Calculated properties

Crystal	Space group	System	Functional	Remark	Highest Γ-point phonon frequency [cm^-1]
SnBi4S7	P-3m1	uniaxially strained by +1.2% along [11-20]	r²SCAN+rVV10	without LO-TO splitting	263
Co3PtN	Pm-3m	-	r2SCAN meta-GGA	doubtful; without LO-TO splitting	601
GaAlS3	R3c	-	PET-OMAD-S (machine-learned potential)	without LO-TO splitting	387
CsRbWF6	P3m1	-	PET-MAD-S 1.6 (machine-learned potential)	without LO-TO splitting	595